Simulation summary

Within DFT-LDA, W4As4IBr3 (Pm) (remark: doubtful: it includes the strain energy of another functional's geometry) is found to have an energy of mixing ΔE_mix (reference states: WAsI and WAsBr, both in space group Pm) of 5.815 meV/atom.